crystal  symmetry  theory  result
HfZr3Sb2P2  P3m1  DFT (r2SCAN)  single-crystal elastic constant C11 187 GPa; single-crystal elastic constant C12 75.8 GPa; single-crystal elastic constant C13 93.0 GPa; single-crystal elastic constant C33 210 GPa; single-crystal elastic constant C44 114 GPa; single-crystal elastic constant C14 -0.4 GPa
La6Sn3O2  I4/mmm  DFT (r2SCAN)  single-crystal elastic constant C11 97.7 GPa; single-crystal elastic constant C12 49.2 GPa; single-crystal elastic constant C13 36.7 GPa; single-crystal elastic constant C33 117 GPa; single-crystal elastic constant C44 30.2 GPa; single-crystal elastic constant C66 36.6 GPa
K7CaLu2B15O30  R32  DFT (r2SCAN)  single-crystal elastic constant C11 72.3 GPa; single-crystal elastic constant C12 26.4 GPa; single-crystal elastic constant C13 36.0 GPa; single-crystal elastic constant C33 80.0 GPa; single-crystal elastic constant C44 37.4 GPa; single-crystal elastic constant C14 20.7 GPa
Pd7Cu2  C2/m  DFT (r2SCAN)  single-crystal elastic constant C44 84.3 GPa; single-crystal elastic constant C55 78.3 GPa; single-crystal elastic constant C66 84.0 GPa; single-crystal elastic constant C15 -1.4 GPa; single-crystal elastic constant C25 3.6 GPa; single-crystal elastic constant C35 0.6 GPa
Nb2NiS6  C2/m  r2SCAN+rVV10  single-crystal elastic constant C11 40.4 GPa; single-crystal elastic constant C12 13.7 GPa; single-crystal elastic constant C13 20.0 GPa; single-crystal elastic constant C22 192 GPa; single-crystal elastic constant C23 30.5 GPa; single-crystal elastic constant C33 177 GPa
lithium holmium tetraphosphate  C2/c  DFT (r2SCAN)  single-crystal elastic constant C11 136 GPa; single-crystal elastic constant C12 12.0 GPa; single-crystal elastic constant C13 39.0 GPa; single-crystal elastic constant C22 143 GPa; single-crystal elastic constant C23 35.8 GPa; single-crystal elastic constant C33 115 GPa
C10H8N2O7P2Sn3  P-1  r2SCAN+rVV10  single-crystal elastic constant C44 10.6 GPa; single-crystal elastic constant C55 9.8 GPa; single-crystal elastic constant C66 11.7 GPa; single-crystal elastic constant C14 0.6 GPa; single-crystal elastic constant C15 0.1 GPa; single-crystal elastic constant C16 0.0 GPa
ZnC4O4·2H2O  C2/c  DFT (r2SCAN)  single-crystal elastic constant C44 12.6 GPa; single-crystal elastic constant C55 13.2 GPa; single-crystal elastic constant C66 15.6 GPa; single-crystal elastic constant C15 4.9 GPa; single-crystal elastic constant C25 0.6 GPa; single-crystal elastic constant C35 20.5 GPa